Simulation summary

Calculations on an In atom (bonded to 4 O; to 5 O without the defect; 2.19 Å from the defect) at an O vacancy holding one H (charge -1; as H on metal; the missing O was bonded to 3 In; nearest metals In at 1.8 Å, In at 1.9 Å, In at 2.2 Å, In at 3.5 Å and In at 3.5 Å) in a-In₂O₃ with r2SCAN (remark: not checked against measurements; a learned potential made the glass; it may ionize in a larger cell; metals trap two of the electrons, and in HSE06 such forms are almost never as stable as charge +1; without the cell's charged background, about 0.2 eV higher per unit of positive charge; with the core hole its sign may differ) yield an initial-state In 1s binding-energy shift (relative to its element's mean in the defect-free film) of 0.26 eV and an initial-state In 1s binding-energy shift (relative to the same atom without the defect) of -0.02 eV.
With r2SCAN, we obtain for an In atom (bonded to 6 O; 3.60 Å from the defect) at an O vacancy holding two H (charge +2; as one H on metal and a hydroxyl; the missing O was bonded to 2 Ga and 1 Zn; nearest metals Ga at 1.8 Å, Ga at 1.9 Å, Zn at 2.5 Å, Zn at 3.9 Å and Ga at 3.9 Å) in a-InGaZnO₄ (remark: not checked against measurements; a learned potential made the glass; without the cell's charged background, about 0.2 eV higher per unit of positive charge; with the core hole its sign may differ) an initial-state In 1s binding-energy shift (relative to its element's mean in the defect-free film) of -0.42 eV and an initial-state In 1s binding-energy shift (relative to the same atom without the defect) of -0.10 eV.
With r2SCAN, we obtain for an In atom (with a share of the trapped electrons; neighbours O at 2.05, 2.10, 2.16 and 2.28 Å; nearest metal In at 2.77 Å; 5.5 Å from the defect) at interstitial H (charge -1; as a hydroxyl; nearest metals In at 2.5 Å, In at 2.6 Å, In at 2.8 Å, In at 2.8 Å and Zn at 3.4 Å) in non-crystalline In–Ga–Zn oxide with [In]:[Ga]:[Zn] = 10:1:1 (remark: not checked against measurements; a learned potential made the glass; it may ionize in a larger cell; metals trap two of the electrons, and in HSE06 such forms are almost never as stable as charge +1; without the cell's charged background, about 0.2 eV higher per unit of positive charge; with the core hole its sign may differ) an initial-state In 1s binding-energy shift (relative to its element's mean in the defect-free film) of -0.22 eV and an initial-state In 1s binding-energy shift (relative to the same atom without the defect) of 0.00 eV.
With r2SCAN, we obtain for an In atom (bonded to 6 O; 1.99 Å from the defect) at an O vacancy (charge +2; the missing O was bonded to 3 In; nearest metals In at 2.0 Å, In at 2.3 Å, In at 2.7 Å, In at 3.2 Å and In at 3.3 Å) in In-Zn-O in the amorphous phase (In:Zn at. ratio 5:1) (remark: not checked against measurements; a learned potential made the glass; without the cell's charged background, about 0.2 eV higher per unit of positive charge; with the core hole its sign may differ) an initial-state In 1s binding-energy shift (relative to its element's mean in the defect-free film) of 0.53 eV and an initial-state In 1s binding-energy shift (relative to the same atom without the defect) of 0.50 eV.